First-principles data

compound & symmetry & method & remark & CBM effective mass [m₀] \\
\hline
Mg2CdZnSeS3 & Pm & r2SCAN+D3(BJ)-ATM & - & 0.22 \\
Mg2Hg4Te3Se3 & P1 & DFT-r2SCAN & - & 0.05 \\
HgAt₂ & P4₂/nmc, tetragonal & r2SCAN+D3(BJ) & - & 0.10 \\
Cu2ZnSiO4 & C2/m & DFT-HSE06 & - & 0.52 \\
Ti₄Ir₃RhSb₄ (titanium iridium rhodium antimonide) & P4̄3m, cubic & DFT-r2SCAN & - & 0.66 \\
SnCd₃SeTe₃ & R3m, rhombohedral & DFT-r2SCAN & - & 0.24 \\
Mg5NiO6 & C2/m & DFT-PBEsol & doubtful & 4.34 \\
BiNbO₄ (bismuth niobium oxide) & P2/c, monoclinic & DFT-r2SCAN & - & 1.30 \\
ordered AuAlSTe₀.₅Se₀.₅ & P1, triclinic & DFT-PBEsol & - & 0.45 \\
In2Al5P7 & R3m & r2SCAN+D4 & - & 0.34 \\
Al₄N₃P & Cm, monoclinic & AM05 & - & 0.27 \\
ordered Ba₀.₂₅Sr₀.₇₅HN & Imm2, orthorhombic & TASK & - & 0.40 \\